{"compound": "C5H5I3GaN", "space_group": "#14", "method": "r2SCAN+D3(BJ)", "remark": "without LO-TO splitting", "highest zone-center phonon [cm⁻¹]": 3204}
{"compound": "HgSnAs2", "space_group": "#8", "method": "DFT (PBEsol)", "volume [Å³ per atom]": 28}